An In atom (with a share of the trapped electrons; neighbours O at 2.13, 2.14 and 2.16 Å; nearest metal Zn at 2.72 Å; 1.57 Å from the defect) at an O vacancy with one H 2.5 Å away (charge -1; as H on metal; the missing O was bonded to 1 In and 3 Zn; the metals nearest to the vacant site are In at 1.6 Å, Zn at 1.8 Å, Zn at 1.8 Å, Zn at 2.1 Å and In at 3.4 Å) in amorphous In-Zn mixed oxide with a molar In-to-Zn ratio of 1:2 was studied in HSE06 on r2SCAN geometries (remark: such values missed their lab check, which had only other elements; a learned potential made the glass; it may ionize in a larger cell; metals trap two of the electrons, and in HSE06 such forms are almost never as stable as charge +1), where its C_Q(¹¹⁵In) equals 173 MHz and its η (EFG) equals 0.73.